DFT results

[RPBE on r2SCAN geometries] Re substituting for Pd in amorphous Pd80Si20, avg. over sites (remark: the same calculation in r2SCAN missed its lab check; a learned potential made the glass; some hops differ from the host atom's; only 1 site gave a value; sites were chosen for an easy hop of the host's atom): activation energy offset from palladium self-diffusion by vacancy hopping (migration energy difference minus vacancy binding energy) = 0.36 eV